Computed values

Formula, Space group, Case, Method, Remark, Substitution energy E_sub [eV]
AlB2-type magnesium diboride, P6/mmm, "Be_Mg center, 1 in every 24 substituted", HSE06, -, 1.11
Ca2IrNi4Sb3, C222, "Cu_Ni center (site 3 of 3), 1 in every 12 substituted", r2SCAN, -, 0.22
MgMnSn, P4/nmm, "Cd_Mg center, 1 in every 8 substituted", SevenNet-0 (machine-learned potential), -, 0.29
V3Fe, Pm-3n, "Ni_Fe center, 1 in every 8 substituted", PET-OMat-S (machine-learned potential), -, -0.05
TaAt4, C2/m, "I_At center (site 3 of 3), 1 in every 24 substituted", r²SCAN+D3(BJ)-ATM, -, -0.31
NbPdSi, Pnma, "Ni_Pd center, 1 in every 8 substituted", PBEsol, -, 0.05
Ti2VFe, P4/mmm, "Ta_V center, 1 in every 8 substituted", PBEsol, -, 0.04
RhNi5In3Sn3, Pmm2, "Ga_Sn center (next to 3 In, 4 Ni and 2 Rh), 1 in every 6 substituted", PBEsol, -, -0.07
MoPt6Pd, P4/mmm, "Ga_Pt center (next to 4 Pd and 8 Pt), 1 in every 24 substituted", r²SCAN+rVV10, -, -1.23
Mg6ZnGa, Amm2, "In_Ga center, 1 in every 8 substituted", BEEF-vdW, doubtful: it includes the strain energy of another functional's geometry, 0.09
VW2B2, P4/mbm, "Sn_V center, 1 in every 6 substituted", optB88-vdW, doubtful: it includes the strain energy of another functional's geometry, 4.39
HfNi2B2, I4/mmm, "Ti_Hf center, 1 in every 5 substituted", r2SCAN, -, 0.38
Rh7Sn, Fm-3m, "In substituting for Sn, 1 in 4", r2SCAN, doubtful, 0.22
NbMoCoAl9, P312, "Ga_Al center (site 3 of 4), 1 in every 27 substituted", HSE06, -, 0.35
Y3Ir2Ga9, C2/m, "Si_Ga center (8-fold site), 1 in every 18 substituted", optPBE-vdW, doubtful: it includes the strain energy of another functional's geometry, 0.35
LaAu2ZnAl2, C2/m, "Ni_Au center, 1 in every 8 substituted", GAM, doubtful: it includes the strain energy of another functional's geometry, -0.05